Calculated properties

[transition-state theory on HSE06-D3(BJ)//r2SCAN+rVV10 with a CCSD(T) cluster correction] α-cristobalite SiO2 (101) slab, NH2 coverage 4.9 nm⁻², etch step (*O)3SiF + HCl(g) → (*O)2SiClF + *OH (HCl breaking the Si-O back bond), A_cell = 1.63 nm² (remark: r2SCAN+rVV10 missed its lab check on barriers; a proton is already shared or passed in the adsorbed state; the surface is metastable, as it has a lower form): log10 k (k in s⁻¹, reaction from the adsorbed state, 25 °C) = -18.2, log10 k (k in s⁻¹, reaction from the adsorbed state, 250 °C) = -4.9, log10 k (k in s⁻¹, reaction from the adsorbed state, 600 °C) = 2.2
[transition-state theory on r2SCAN+rVV10] Si(100)-(2×1), with one H on each dimer atom, etch step (*Si)2(*SiH)SiH + H2O(g) + H2O(g) → (*Si)2SiH(OH) + *SiH2 + H2O(g) (H2O breaking the Si-Si dimer bond, with a second H2O as the proton's relay), 1.18 nm² cell (remark: this method missed its lab check on barriers): log10 of the surface reaction rate constant in s⁻¹ at 25 °C, from the adsorbed state = -9.2, log10 of the surface reaction rate constant in s⁻¹ at 250 °C, from the adsorbed state = -0.8, log10 of the surface reaction rate constant in s⁻¹ at 600 °C, from the adsorbed state = 3.6
[transition-state theory on rev-vdW-DF2//r2SCAN+rVV10] otherwise clean GaP(110), reaction PHC(CH3)3* → PH* + H* + CH2C(CH3)2(g) (β-hydride elimination; the group's β H atom goes to a surface P atom that is bonded to its site) at two bonded surface atoms (Ga-PHC(CH3)3 and P-H), 1.25 nm² cell (remark: not checked against measurements): log10 of the rate constant in s⁻¹ at 400 °C = -5.7, log10 of the rate constant in s⁻¹ at 550 °C = -2.2, log10 of the rate constant in s⁻¹ at 700 °C = 0.2
[transition-state theory on HSE06-D3(BJ)//r2SCAN+rVV10] ZB ZnS(110) with H2S at one per top Zn site, one in three dissociated to SH and H, etch step *Zn + *SH + HF(g) + H2O(g) → *Zn-F + H2O(g) + H2S(g) (HF turning SH into H2S, with H2O as the proton's relay), 1.22 nm² slab cell (remark: not checked against measurements; a lower path may exist; the products lie above the transition state; the reference surface relaxed to a lower form): log10 of the surface reaction rate constant in s⁻¹ at 25 °C, from the adsorbed state = -7.1, log10 of the surface reaction rate constant in s⁻¹ at 250 °C, from the adsorbed state = 1.0, log10 of the surface reaction rate constant in s⁻¹ at 600 °C, from the adsorbed state = 5.3
[transition-state theory on HSE06-D3(BJ)//r2SCAN+rVV10] clean InP(111)A-2×2, reaction Ga(C2H5)3(g) → Ga(C2H5)2* + C2H5* (dissociative adsorption; Ga(C2H5)2 goes to the P atom and C2H5 to the In atom) at two bonded surface atoms (bare In and bare P), 1.80 nm² cell (remark: r2SCAN+rVV10 missed its lab check on barriers): log10 of the surface reaction rate constant in s⁻¹, starting from the adsorbed state, at 400 °C = 11.0, log10 of the surface reaction rate constant in s⁻¹, starting from the adsorbed state, at 550 °C = 11.2, log10 of the surface reaction rate constant in s⁻¹, starting from the adsorbed state, at 700 °C = 11.3
[transition-state theory on HSE06-D3(BJ)//r2SCAN+rVV10] clean AlN(0001)-2×2 with Al adatoms, reaction N2H4(g) → NH2* + NH2* (dissociative adsorption; NH2 goes to the Al adatom and NH2 to the Al rest atom) at an adatom and the nearest rest atom (bare Al and bare Al), 1.00 nm² cell (remark: r2SCAN+rVV10 missed its lab check on barriers; an electron probably moves on adsorption; the surface has already gained unpaired spins): log10 of the surface reaction rate constant in s⁻¹, starting from the adsorbed state, at 1100 °C = 10.5, log10 of the surface reaction rate constant in s⁻¹, starting from the adsorbed state, at 1350 °C = 11.0, log10 of the surface reaction rate constant in s⁻¹, starting from the adsorbed state, at 1600 °C = 11.3
[transition-state theory on HSE06-D3(BJ)//r2SCAN+rVV10] β-Si3N4(10-10) (NH2: 4.5 nm⁻², NH: 4.5 nm⁻²), etch step (*N)3Si(OH) + H2O(g) + H2O(g) → (*N)2Si(OH)2 + *NH + H2O(g) (H2O breaking the Si-N back bond, with a second H2O as the proton's relay), A_cell = 1.32 nm² (remark: r2SCAN+rVV10 missed its lab check on barriers): log10 k (k in s⁻¹, reaction from the adsorbed state, 25 °C) = -33.1, log10 k (k in s⁻¹, reaction from the adsorbed state, 250 °C) = -14.1, log10 k (k in s⁻¹, reaction from the adsorbed state, 600 °C) = -3.9
[transition-state theory on ωB97M-V//r2SCAN+rVV10] anatase TiO2(001) ALD starting surface with 4.7 terminal hydroxyls (OH) per nm², reaction O-Ti(OiPr)3* → O-TiH(OiPr)2* + Me2C=O (β-hydride elimination; following O-H* + Ti(OiPr)4 → O-Ti(OiPr)3* + iPrOH; the grafted Ti is bonded to one O and one OH of the surface), in-plane supercell area 1.28 nm² (remark: not checked against measurements; the products lie above the transition state; the saddle may be that of another motion): log10 of the rate constant in s⁻¹ at 100 °C = -13.3, log10 of the rate constant in s⁻¹ at 200 °C = -7.7, log10 of the rate constant in s⁻¹ at 300 °C = -4.1, log10 of the rate constant in s⁻¹ at 400 °C = -1.5
[transition-state theory on HSE06-D3(BJ)//r2SCAN+rVV10] GaAs(100) 2×2 reconstruction with one H per surface As dimer, etch step *Ga + *AsH + HCl(g) + H2O(g) → *Ga-Cl + *AsH-H + H2O(g) (HCl splitting its H-Cl bond over Ga and AsH, with H2O as the proton's relay), 1.28 nm² slab cell (remark: not checked against measurements): log10 of the surface reaction rate constant in s⁻¹ at 25 °C, from the adsorbed state = -4.7, log10 of the surface reaction rate constant in s⁻¹ at 250 °C, from the adsorbed state = 2.0, log10 of the surface reaction rate constant in s⁻¹ at 600 °C, from the adsorbed state = 5.5
[transition-state theory on r2SCAN+rVV10] hydrogen-terminated germanium (110) with one Ge-H bond per top-layer atom, etch step (*Ge)(*GeH)GeF2 → the surface without it + GeF2(g) (GeF2 leaving; once the site has reacted with 1 HF), A_cell = 1.36 nm² (remark: this method missed its lab check on barriers): log10(k/s⁻¹) for barrier crossing at 25 °C = -12.9, log10(k/s⁻¹) for barrier crossing at 250 °C = -1.3, log10(k/s⁻¹) for barrier crossing at 600 °C = 4.9
[transition-state theory on r2SCAN+rVV10] InN(0001) surface with spectator H adatoms away from the reaction site, reaction SiH3* + H* → SiH4(g) (recombinative desorption) at two neighbouring top atoms (In-SiH3 and In-H), three out of four top-layer atoms carry H, 1.30 nm² simulation cell (remark: this method missed its lab check on barriers; its electronic state is in doubt): log10 of the rate constant in s⁻¹ at 400 °C = 4.2, log10 of the rate constant in s⁻¹ at 550 °C = 5.7, log10 of the rate constant in s⁻¹ at 700 °C = 6.7
[transition-state theory on ωB97M-V//r2SCAN+rVV10] Cl-terminated Ge(001)-(2×1), reaction SiH2(g) + Cl* → SiH2Cl* (insertion in a surface bond) at a surface Sn atom next to Ge, in-plane supercell area 2.56 nm² (remark: not checked against measurements; a lower path may exist): log10 of the surface reaction rate constant in s⁻¹, starting from the adsorbed state, at 300 °C = 11.1, log10 of the surface reaction rate constant in s⁻¹, starting from the adsorbed state, at 400 °C = 11.3, log10 of the surface reaction rate constant in s⁻¹, starting from the adsorbed state, at 500 °C = 11.4
[transition-state theory on HSE06-D3(BJ)//r2SCAN+rVV10] hydroxylated monoclinic HfO2(001), with 7.6 bridging OH per nm², reaction O-H* + O-SiH(NMe2)2* → (O)2SiH(NMe2)* + HNMe2 (later ligand exchange; following O-H* + SiH(NMe2)3 → O-SiH(NMe2)2* + HNMe2; the grafted Si is bonded to one O of the surface), A_cell = 1.06 nm² (remark: r2SCAN+rVV10 missed its lab check on barriers; a higher saddle may lie on the way; a lower path may exist; the products lie above the transition state): log₁₀(k/s⁻¹) for barrier crossing at 100 °C = 2.4, log₁₀(k/s⁻¹) for barrier crossing at 200 °C = 4.5, log₁₀(k/s⁻¹) for barrier crossing at 300 °C = 5.9, log₁₀(k/s⁻¹) for barrier crossing at 400 °C = 6.9
[transition-state theory on rev-vdW-DF2//r2SCAN+rVV10] Ni(111) + 1.2 F nm⁻² (terrace), etch step *Ni + *F → NiF(g) (the Ni is an adatom, and takes F from the terrace), 0.83 nm² slab cell (remark: not checked against measurements; a higher saddle may lie on the way; the products lie above the transition state): log10 of the rate constant for crossing the barrier (in s⁻¹) at 25 °C = 8.5, log10 of the rate constant for crossing the barrier (in s⁻¹) at 250 °C = 10.4, log10 of the rate constant for crossing the barrier (in s⁻¹) at 600 °C = 11.4
[transition-state theory on RPBE//r2SCAN+rVV10] otherwise bare Si(001) 2×1 surface whose outermost layer is Ge, reaction CH2CH(CH3)2* → H* + CH2C(CH3)2(g) (β-hydride elimination; the group's β H atom goes to a surface Ge atom that is two bonds from its site) at the two atoms of one dimer (Ge-CH2CH(CH3)2 and Ge-H), A_cell = 2.36 nm² (remark: not checked against measurements; a state with two lone dangling bonds may have a lower, spin-polarized form): log₁₀(k/s⁻¹) for barrier crossing at 400 °C = 4.1, log₁₀(k/s⁻¹) for barrier crossing at 600 °C = 6.3, log₁₀(k/s⁻¹) for barrier crossing at 800 °C = 7.6, log₁₀(k/s⁻¹) for barrier crossing at 1000 °C = 8.6
[transition-state theory on HSE06-D3(BJ)//r2SCAN+rVV10] α-AlF3, (11-20) surface, ligand transfer F* + BCl3 → Cl* + BFCl2, which hands Cl to a top Al atom (originally bonded to 5 F), 1.39 nm² slab cell (remark: r2SCAN+rVV10 missed its lab check on barriers; a lower path may exist; the products lie above the transition state): log10 of the surface reaction rate constant in s⁻¹ at 150 °C, from the adsorbed state = 9.5, log10 of the surface reaction rate constant in s⁻¹ at 250 °C, from the adsorbed state = 10.3, log10 of the surface reaction rate constant in s⁻¹ at 350 °C, from the adsorbed state = 10.9
[transition-state theory on r2SCAN+rVV10] bare α-Al2O3(1-102), etch step *OH + *OH → *O + H2O(g) (H2O forming from OH and a neighbouring OH; once the site has reacted with 2 HBr), 1.22 nm² cell (remark: not checked against measurements; the initial surface may have a lower form; the products lie above the transition state): log10(k/s⁻¹) for barrier crossing at 25 °C = -11.0, log10(k/s⁻¹) for barrier crossing at 250 °C = -0.5, log10(k/s⁻¹) for barrier crossing at 600 °C = 5.2
[transition-state theory on rev-vdW-DF2//r2SCAN+rVV10] clean (111) surface of Ir, reaction O2 → O* + O* (dissociative adsorption), in-plane supercell area 1.02 nm² (remark: r2SCAN+rVV10 missed its lab check on barriers): log10 of the surface reaction rate constant in s⁻¹, starting from the adsorbed state, at 100 °C = 11.9
[transition-state theory on rev-vdW-DF2//r2SCAN+rVV10] amorphous Si2N2O terminated with 1.7 NH2, 3.4 OH and 3.4 NH groups per nm², etch step (*NH)2(*O)SiF + HF(g) + H2O(g) → (*NH)2SiF2 + *OH + H2O(g) (HF breaking the Si-O back bond, with H2O as the proton's relay), initial-state bond distances at the Si site: 1.59 Å to F, 1.64 Å to O, 1.69 and 1.71 Å to N, with the 1.64 Å bond breaking, surface cell of 1.18 nm² (remark: r2SCAN+rVV10 missed its lab check on barriers; a lower path may exist; a proton is already shared or passed in the adsorbed state; its edge-sharing tetrahedra may be unusually reactive; one patch of a glass that a learned potential made; one site of one small amorphous model; the surface is metastable, as it has a lower form): log10 k (k in s⁻¹, reaction from the adsorbed state, 25 °C) = -26.3, log10 k (k in s⁻¹, reaction from the adsorbed state, 250 °C) = -9.8, log10 k (k in s⁻¹, reaction from the adsorbed state, 600 °C) = -1.1
[transition-state theory on r2SCAN+rVV10] clean rutile SnO2(110) surface, etch step CCl4(g) → CCl3 (near the surface, with no covalent bond to it) + Cl (on 1 Sn), where the CCl3 is held as a cation (CCl4 breaking its C-Cl bond), A_cell = 1.29 nm² (remark: not checked against measurements; sensitive to the slab's thickness): log10 k (k in s⁻¹, reaction from the adsorbed state, 25 °C) = 5.9, log10 k (k in s⁻¹, reaction from the adsorbed state, 250 °C) = 8.8, log10 k (k in s⁻¹, reaction from the adsorbed state, 600 °C) = 10.3
[transition-state theory on r2SCAN+rVV10] clean (111) surface of Au, reaction AlMe3 → AlMe2* + Me* (dissociative adsorption), in-plane supercell area 1.16 nm² (remark: this method missed its lab check on barriers): log10 of the surface reaction rate constant in s⁻¹, starting from the adsorbed state, at 100 °C = 11.2, log10 of the surface reaction rate constant in s⁻¹, starting from the adsorbed state, at 200 °C = 11.6, log10 of the surface reaction rate constant in s⁻¹, starting from the adsorbed state, at 300 °C = 11.8, log10 of the surface reaction rate constant in s⁻¹, starting from the adsorbed state, at 400 °C = 12.0
[transition-state theory on r2SCAN+rVV10] clean (111) surface of Ag, reaction AlMe3 → AlMe2* + Me* (dissociative adsorption), in-plane supercell area 1.15 nm² (remark: this method missed its lab check on barriers): log10 of the surface reaction rate constant in s⁻¹, starting from the adsorbed state, at 300 °C = 5.9, log10 of the surface reaction rate constant in s⁻¹, starting from the adsorbed state, at 400 °C = 7.0
[transition-state theory on ωB97M-V//r2SCAN+rVV10] La2O3 (0001) (hexagonal, hydroxylated, 10.0 OH/nm²), reaction O-H* + O-AlMe2* → (O)2AlMe* + CH4 (later ligand exchange; following O-H* + AlMe3 → O-AlMe2* + CH4; the grafted Al is bonded to one O and one OH of the surface), in-plane supercell area 1.20 nm² (remark: r2SCAN+rVV10 missed its lab check on barriers; may be largely strain; other bonds change too): log10 of the rate constant in s⁻¹ at 100 °C = -4.6, log10 of the rate constant in s⁻¹ at 200 °C = -1.0, log10 of the rate constant in s⁻¹ at 300 °C = 1.3, log10 of the rate constant in s⁻¹ at 400 °C = 2.9
[transition-state theory on ωB97M-V//r2SCAN+rVV10] GaN(0001) with F at three quarters of a monolayer relative to the top Ga layer, ligand transfer F* + SiCl2(CH3)2 → Cl* + SiFCl(CH3)2, which hands Cl to a top Ga atom (originally bonded to 3 N and 3 F), 1.40 nm² slab cell (remark: r2SCAN+rVV10 missed its lab check on barriers; a higher saddle may lie on the way; other bonds change too; the polar slab has an unscreened field; the products lie above the transition state): log10 of the surface reaction rate constant in s⁻¹ at 150 °C, from the adsorbed state = 8.9, log10 of the surface reaction rate constant in s⁻¹ at 250 °C, from the adsorbed state = 9.6, log10 of the surface reaction rate constant in s⁻¹ at 350 °C, from the adsorbed state = 10.1
[transition-state theory on r2SCAN+rVV10] clean (110) surface of InAs, reaction TiCl4 → TiCl3* + Cl* (dissociative adsorption), in-plane supercell area 1.57 nm² (remark: this method missed its lab check on barriers): log10 of the surface reaction rate constant in s⁻¹, starting from the adsorbed state, at 100 °C = 9.5, log10 of the surface reaction rate constant in s⁻¹, starting from the adsorbed state, at 200 °C = 10.2, log10 of the surface reaction rate constant in s⁻¹, starting from the adsorbed state, at 300 °C = 10.6, log10 of the surface reaction rate constant in s⁻¹, starting from the adsorbed state, at 400 °C = 10.9
[transition-state theory on r2SCAN+rVV10] hydroxylated monoclinic ZrO2(001), with 7.5 bridging OH per nm², reaction O-AlMe(OiPr)* + H2O → O-Al(OH)(OiPr)* + CH4 (co-reactant's ligand exchange; following O-H* + AlMe2(OiPr) → O-AlMe(OiPr)* + CH4; the grafted Al is bonded to two O and one OH of the surface), A_cell = 1.07 nm² (remark: this method missed its lab check on barriers): base-10 logarithm of the forward reaction rate constant (s⁻¹) from the adsorbed complex at 400 °C = 6.6
[transition-state theory on rev-vdW-DF2//r2SCAN+rVV10] clean (100) surface of MgO, reaction WF6 → WF5* + F* (dissociative adsorption), in-plane supercell area 1.41 nm² (remark: r2SCAN+rVV10 missed its lab check on barriers): log10 of the surface reaction rate constant in s⁻¹, starting from the adsorbed state, at 100 °C = -2.5, log10 of the surface reaction rate constant in s⁻¹, starting from the adsorbed state, at 200 °C = 0.9, log10 of the surface reaction rate constant in s⁻¹, starting from the adsorbed state, at 300 °C = 3.1, log10 of the surface reaction rate constant in s⁻¹, starting from the adsorbed state, at 400 °C = 4.6
[transition-state theory on r2SCAN+rVV10] amorphous InGaZnO4 with 6.9 OH per nm², reaction O-WCl4* + H2O → O-WCl3(OH)* + HCl (co-reactant's ligand exchange; following O-H* + WCl5 → O-WCl4* + HCl; the grafted W is bonded to one O and one OH of the surface), 1.16 nm² cell (remark: this method missed its lab check on barriers; a higher saddle may lie on the way; a lower path may exist; one patch of a glass that a learned potential made; the barrier may be largely the molecule's release from another site; the products lie above the transition state; the reference surface relaxed to a lower form; the starting fragment isn't quite the equation's): log10 of the surface reaction rate constant in s⁻¹, starting from the adsorbed state, at 400 °C = 3.3